Simulation summary

- Nb9Mo7 [Pm-3m], Hf substituting for Nb (next to 7 Mo and 1 Nb), 1 in 18: HISS electronic DOS in a window of about ±0.4 eV centered on the Fermi energy 0.707 states/eV per atom
- RhIr6Mo [P-6m2, #187], neutral Rh antisite on the Ir site (Rh_Ir) (site 1 of 2), 24-atom simulation cell: DFT-PBEsol electronic DOS in a window of about ±0.4 eV centered on the Fermi energy 0.988 states/eV per atom
- Ga6PtHf [R-3m, #166], neutral interstitial Hf (Hf_i), 32-atom simulation cell: DFT-PBEsol electronic DOS in a window of about ±0.4 eV centered on the Fermi energy 0.346 states/eV per atom
- Au5Pd5Sr2 [Pmmm, #47], Ca-on-Sr substitution (Ca_Sr) (next to 6 Au and 12 Pd), 1 of 4 replaced: SCAN+rVV10 electronic DOS in a window of about ±0.4 eV centered on the Fermi energy 0.469 states/eV per atom
- Co2IrMo [P4/mmm, #123], Rh-on-Ir substitution (Rh_Ir), 1 of 8 replaced: DFT-r2SCAN electronic DOS in a window of about ±0.4 eV centered on the Fermi energy 0.776 states/eV per atom, spin polarization near E_F 9.14 %, total magnetization of the cell 11.56 μ_B, highest spin magnetic moment among all atomic sites 0.970 μ_B
- Si3C [P-3m1, #164]: GFN1-xTB (tight binding) electronic DOS in a window of about ±0.4 eV centered on the Fermi energy 0.185 states/eV per atom
- TiTaC2 [P4mm], Pb substituting for Ta (site 1 of 3), 1 in 12: DFT-PBEsol electronic DOS in a window of about ±0.4 eV centered on the Fermi energy 0.291 states/eV per atom
- Ag3YLa2Mg3 [Amm2, #38]: DFT-HSE06 electronic DOS in a window of about ±0.4 eV centered on the Fermi energy 0.713 states/eV per atom
- Hf6GeAs2 [P31m, #157]: DFT (LDA) electronic DOS in a window of about ±0.4 eV centered on the Fermi energy 0.466 states/eV per atom
- Sn4Rh6La [P-6m2, #187]: DFT-r2SCAN electronic DOS in a window of about ±0.4 eV centered on the Fermi energy 0.456 states/eV per atom
- AlPtMo6 [P-4m2, #115], neutral Pt vacancy (V_Pt), 32-atom simulation cell: OFR2 electronic DOS in a window of about ±0.4 eV centered on the Fermi energy 0.744 states/eV per atom
- Sc2TiSnN [P4/mmm], As substituting for N, 1 in 6: DFT-HSE06 electronic DOS in a window of about ±0.4 eV centered on the Fermi energy 0.636 states/eV per atom
- inverse Heusler CoFe2Ge, Mn-on-Co substitution (Mn_Co), 1 of 8 replaced: DFT-PBEsol electronic DOS in a window of about ±0.4 eV centered on the Fermi energy 0.690 states/eV per atom, spin polarization near E_F 4.49 %, total magnetization of the cell 38.24 μ_B, highest spin magnetic moment among all atomic sites 2.680 μ_B
- Ca2LaYGa4Si2Ge2 [C2/m]: DFT-PBEsol electronic DOS in a window of about ±0.4 eV centered on the Fermi energy 0.362 states/eV per atom, mixing enthalpy with respect to C2/m Ca2LaYGa4Si4 and C2/m Ca2LaYGa4Ge4 3.157 meV/atom
- In2AuTi [P4/mmm, #123], Zn-on-In substitution (Zn_In), 1 of 16 replaced: r2SCAN+SOC electronic DOS in a window of about ±0.4 eV centered on the Fermi energy 0.537 states/eV per atom
- Pt8Zn4Si3Ge [Cm]: DFT-r2SCAN electronic DOS in a window of about ±0.4 eV centered on the Fermi energy 0.294 states/eV per atom, mixing enthalpy with respect to P21/m Pt2ZnSi and P21/m Pt2ZnGe 2.750 meV/atom
- PtNb2Zr [Ama2, #40]: DFT (LDA) electronic DOS in a window of about ±0.4 eV centered on the Fermi energy 0.832 states/eV per atom
- Fe5Si3 [P63/mcm], Cu substituting for Si, 1 in 12: MS-PBEl electronic DOS in a window of about ±0.4 eV centered on the Fermi energy 0.563 states/eV per atom, spin polarization near E_F -44.14 %, total magnetization of the cell 38.06 μ_B, highest spin magnetic moment among all atomic sites 2.719 μ_B
- Sn2NbS6 [C2/m, #12]: r2SCAN-L electronic DOS in a window of about ±0.4 eV centered on the Fermi energy 0.283 states/eV per atom
- Pd2Y7Se2 [Imm2, #44]: DFT-PBEsol electronic DOS in a window of about ±0.4 eV centered on the Fermi energy 0.925 states/eV per atom
- Pt3ZrTeSe7 [P3m1]: N12 electronic DOS in a window of about ±0.4 eV centered on the Fermi energy 0.282 states/eV per atom
- GaNiZr4 [I422, #97], neutral Ni vacancy (V_Ni), 24-atom simulation cell: HSEsol electronic DOS in a window of about ±0.4 eV centered on the Fermi energy 0.837 states/eV per atom
- CoW [P63/mmc, #194], Ni-on-Co substitution (Ni_Co), 1 of 18 replaced: DFT-PBEsol electronic DOS in a window of about ±0.4 eV centered on the Fermi energy 0.930 states/eV per atom
- FeTa4P [P4/mcc, #124], Ni-on-Fe substitution (Ni_Fe), 1 of 4 replaced: MS-PBEl electronic DOS in a window of about ±0.4 eV centered on the Fermi energy 0.751 states/eV per atom
- Ti4C2AsP [P-6m2], neutral C-on-As antisite, 32-atom cell: DFT-PBEsol electronic DOS in a window of about ±0.4 eV centered on the Fermi energy 0.542 states/eV per atom
- NbAu2 [P6/mmm], Pt substituting for Au, 8.33% Pt: DFT-r2SCAN electronic DOS in a window of about ±0.4 eV centered on the Fermi energy 0.305 states/eV per atom
- In5FeLa [P4/mmm, #123], neutral interstitial La (La_i), 28-atom simulation cell: DFT-HSE06 (remark: not the ground state) electronic DOS in a window of about ±0.4 eV centered on the Fermi energy 0.343 states/eV per atom, spin polarization near E_F 0.23 %, total magnetization of the cell 10.91 μ_B, highest spin magnetic moment among all atomic sites 2.877 μ_B
- InNb6Ta [Pm-3, #200], neutral N interstitial defect (N_i), 32-atom simulation cell: SOGGA electronic DOS in a window of about ±0.4 eV centered on the Fermi energy 0.888 states/eV per atom
- BaZn2Bi2 [I4/mmm], neutral Bi vacancy, 25-atom cell: AM05 electronic DOS in a window of about ±0.4 eV centered on the Fermi energy 0.280 states/eV per atom
- WMo2VS8 [P3m1]: rVV10 electronic DOS in a window of about ±0.4 eV centered on the Fermi energy 0.148 states/eV per atom, spin polarization near E_F -32.66 %, highest spin magnetic moment among all atomic sites 0.764 μ_B
- V2NbTa2N5 [P3m1, #156], neutral vanadium antisite on the Ta site (site 1 of 2), 40-atom simulation cell: BEEF-vdW electronic DOS in a window of about ±0.4 eV centered on the Fermi energy 0.173 states/eV per atom
- Co3Rh [Pm-3m, #221], Cu-on-Rh substitution (Cu_Rh), 1 of 8 replaced: HISS electronic DOS in a window of about ±0.4 eV centered on the Fermi energy 0.368 states/eV per atom, spin polarization near E_F -45.57 %, total magnetization of the cell 53.63 μ_B, highest spin magnetic moment among all atomic sites 2.150 μ_B